Simulation summary

ZrF4(-111) in the β phase, ligand transfer F* + BBr3 → Br* + BFBr2, which hands Br to a top Zr atom (originally bonded to 6 F), 1.80 nm² cell; transition-state theory on ωB97M-V//r2SCAN+rVV10 (remark: r2SCAN+rVV10 missed its lab check on barriers); log10 of the gas-surface reaction rate per open site in s⁻¹ at 1 Torr and 150 °C, gas phase as the initial state: 1.1; log10 of the gas-surface reaction rate per open site in s⁻¹ at 1 Torr and 250 °C, gas phase as the initial state: 1.0; log10 of the gas-surface reaction rate per open site in s⁻¹ at 1 Torr and 350 °C, gas phase as the initial state: 1.0; log10 of the rate coefficient in s⁻¹ for crossing the activation barrier from the adsorbed state, 150 °C: 6.6; log10 of the rate coefficient in s⁻¹ for crossing the activation barrier from the adsorbed state, 250 °C: 7.6; log10 of the rate coefficient in s⁻¹ for crossing the activation barrier from the adsorbed state, 350 °C: 8.3
SiO2(101) (α-cristobalite, 4.9 single silanols/nm²), reaction O-InEt2* + H2O → O-InEt(OH)* + C2H6 (co-reactant's ligand exchange; following O-H* + InEt3 → O-InEt2* + C2H6; the grafted In is bonded to one O and one OH of the surface), 1.63 nm² cell; transition-state theory on r2SCAN+rVV10 (remark: this method missed its lab check on barriers); common logarithm of the reaction rate in s⁻¹ per open site under 1 Torr of reactant gas at 100 °C: -0.9; common logarithm of the reaction rate in s⁻¹ per open site under 1 Torr of reactant gas at 200 °C: -0.3; common logarithm of the reaction rate in s⁻¹ per open site under 1 Torr of reactant gas at 300 °C: 0.1; common logarithm of the reaction rate in s⁻¹ per open site under 1 Torr of reactant gas at 400 °C: 0.4; log10(kf/s⁻¹) at 100 °C starting from the adsorbed pre-reaction complex: -0.6; log10(kf/s⁻¹) at 200 °C starting from the adsorbed pre-reaction complex: 2.1
clean InP(110) slab, etch step CHF3(g) → CHF2 (on 1 P) + F (on 1 In) (CHF3 breaking its C-F bond), 1.47 nm² cell; transition-state theory on rev-vdW-DF2//r2SCAN+rVV10 (remark: not checked against measurements); log10 of the gas-surface reaction rate per open site in s⁻¹ at 1 Torr and 25 °C, gas phase as the initial state: -14.8; log10 of the gas-surface reaction rate per open site in s⁻¹ at 1 Torr and 250 °C, gas phase as the initial state: -7.7; log10 of the gas-surface reaction rate per open site in s⁻¹ at 1 Torr and 600 °C, gas phase as the initial state: -3.6; log10 of the rate coefficient in s⁻¹ for crossing the activation barrier from the adsorbed state, 25 °C: -8.3; log10 of the rate coefficient in s⁻¹ for crossing the activation barrier from the adsorbed state, 250 °C: 0.2; log10 of the rate coefficient in s⁻¹ for crossing the activation barrier from the adsorbed state, 600 °C: 4.8
hydroxylated β-Ga2O3(010), with 5.8 terminal OH and 5.8 bridging OH per nm², reaction O-In(acac)2* + H2O → O-In(OH)(acac)* + Hacac (co-reactant's ligand exchange; following O-H* + In(acac)3 → O-In(acac)2* + Hacac; the grafted In is bonded to one O and two OH of the surface), 1.37 nm² cell; transition-state theory on HSE06-D3(BJ)//r2SCAN+rVV10 (remark: r2SCAN+rVV10 missed its lab check on barriers; a higher saddle may lie on the way; a lower path may exist; the barrier may be largely the molecule's release from another site; the reference surface relaxed to a lower form); common logarithm of the barrier-crossing frequency per free site, in s⁻¹, from the gas at 1 Torr and 100 °C: -9.4; common logarithm of the barrier-crossing frequency per free site, in s⁻¹, from the gas at 1 Torr and 200 °C: -7.1; common logarithm of the barrier-crossing frequency per free site, in s⁻¹, from the gas at 1 Torr and 300 °C: -5.5; common logarithm of the barrier-crossing frequency per free site, in s⁻¹, from the gas at 1 Torr and 400 °C: -4.5; lg(k/s⁻¹), adsorbed state → TS, at 100 °C: -8.6; lg(k/s⁻¹), adsorbed state → TS, at 200 °C: -4.1
hydrogen-terminated Ge(111) surface, reaction Ga(CH3)3(g) + H* → Ga(CH3)2* + CH4(g) (exchange with a surface group; the two bonds swap partners) at a surface Ge atom, 1.25 nm² cell; transition-state theory on HSE06-D3(BJ)//r2SCAN+rVV10 (remark: not checked against measurements); common logarithm of the barrier-crossing frequency per free site, in s⁻¹, from the gas at 1 Torr and 300 °C: -4.5; common logarithm of the barrier-crossing frequency per free site, in s⁻¹, from the gas at 1 Torr and 400 °C: -3.8; common logarithm of the barrier-crossing frequency per free site, in s⁻¹, from the gas at 1 Torr and 500 °C: -3.3; lg(k/s⁻¹), adsorbed state → TS, at 300 °C: 3.0; lg(k/s⁻¹), adsorbed state → TS, at 400 °C: 4.3; lg(k/s⁻¹), adsorbed state → TS, at 500 °C: 5.3
amorphous Si2N2O terminated with 1.7 NH2, 3.4 OH and 3.4 NH groups per nm², etch step (*NH)2(*O)Si(OH) + HCl(g) → (*NH)2SiCl(OH) + *OH (HCl breaking the Si-O back bond), at the Si that starts bonded to O at 1.62, O at 1.66, N at 1.70 and N at 1.73 Å, whose 1.66 Å bond breaks, 1.18 nm² cell; transition-state theory on r2SCAN+rVV10 (remark: this method missed its lab check on barriers; a higher saddle may lie on the way; its edge-sharing tetrahedra may be unusually reactive; one patch of a glass that a learned potential made; one site of one small amorphous model; the saddle covers only a later part of the step; the surface is metastable, as it has a lower form); log10 of the elementary-step rate per free surface site in s⁻¹ from the gas at p = 1 Torr and T = 250 °C: -7.9; log10 of the elementary-step rate per free surface site in s⁻¹ from the gas at p = 1 Torr and T = 600 °C: -3.6
(111)-oriented silicon in which every top surface atom carries one H atom, etch step Br2(g) → Br (on a further Si) + Br (on a further Si), with the surface's Si-Si parted, and Si-H formed (the first reaction of Br2 near the Ge-Si back bond of (*Si)GeBr3), 1.15 nm² cell; transition-state theory on HSE06-D3(BJ)//r2SCAN+rVV10 (remark: r2SCAN+rVV10 missed its lab check on barriers; another bond may react more easily); log10 of the elementary-step rate per free surface site in s⁻¹ from the gas at p = 1 Torr and T = 25 °C: -8.4; log10 of the elementary-step rate per free surface site in s⁻¹ from the gas at p = 1 Torr and T = 250 °C: -4.0; log10 of the elementary-step rate per free surface site in s⁻¹ from the gas at p = 1 Torr and T = 600 °C: -1.6; log₁₀[k(25 °C)/s⁻¹] for reaction from the adsorbed complex: -5.2; log₁₀[k(250 °C)/s⁻¹] for reaction from the adsorbed complex: 2.1; log₁₀[k(600 °C)/s⁻¹] for reaction from the adsorbed complex: 6.0
otherwise clean AlSb(110), reaction H2(g) + CH3* → H* + CH4(g) (exchange with a surface group; the molecule's H atom bonds to the surface group's C atom, and the rest of the molecule stays on the surface) at a surface Al atom, a neighbouring Sb bears H, 1.61 nm² cell; transition-state theory on HSE06-D3(BJ)//r2SCAN+rVV10 (remark: not checked against measurements); common logarithm of the barrier-crossing frequency per free site, in s⁻¹, from the gas at 1 Torr and 400 °C: -5.7; common logarithm of the barrier-crossing frequency per free site, in s⁻¹, from the gas at 1 Torr and 550 °C: -4.1; common logarithm of the barrier-crossing frequency per free site, in s⁻¹, from the gas at 1 Torr and 700 °C: -3.0